Simulation summary

We ran harmonic transition-state theory on r2SCAN+rVV10//rev-vdW-DF2 on the reaction RuCp2* + O* → Ru(cyclo[CCHCHCHCH])(Cp)* + OH* on Ru(10-11) (remark: the same calculation in rev-vdW-DF2 missed its lab check on barriers) and found that its 200 °C forward rate constant per site at unit coverages, log10(k/s⁻¹) is 2.7, its 300 °C forward rate constant per site at unit coverages, log10(k/s⁻¹) is 4.5, its 400 °C forward rate constant per site at unit coverages, log10(k/s⁻¹) is 5.7 and its log10 of the reverse rate constant in s⁻¹ at 300 °C, per site at unit coverages is -18.2. We ran harmonic transition-state theory on optB88-vdW//rev-vdW-DF2 on Mo(acac)2(ad) + H(ad) → Mo(acac)(ad) + acacH(ad) on the (110) face of molybdenum (Hacac: acetylacetone (enol), acac: acetylacetonate) (remark: the same calculation in rev-vdW-DF2 missed its lab check on barriers; a lower path, on which other bonds change too, may exist; only an estimate, as no saddle converged) and found that its 200 °C forward rate constant per site at unit coverages, log10(k/s⁻¹) is -19.7, its 300 °C forward rate constant per site at unit coverages, log10(k/s⁻¹) is -13.9, its 400 °C forward rate constant per site at unit coverages, log10(k/s⁻¹) is -9.8 and its log10 of the reverse rate constant in s⁻¹ at 300 °C, per site at unit coverages is 0.5.